Calculated properties

Q: What does PET-MAD-S 1.6 (machine-learned potential) give for Heusler NbRu$_2$Al?
A: The bulk elastic modulus is 211 GPa.